First-principles data

α-quartz SiO2 in P3221, Zr on Si's site next to Zr on Si's site, net spin 1 μB at charge +1 and 0 μB at charge 0 | r2SCAN meta-GGA (remark: it has rearranged away from the named sites; the pair isn't bound at some charges; such energies were too low in their lab check) | Eem for electron capture at q = +1 (vertical, if radiative): 4.69 eV | Franck-Condon photoionization energy for hole release from charge +1: 1.92 eV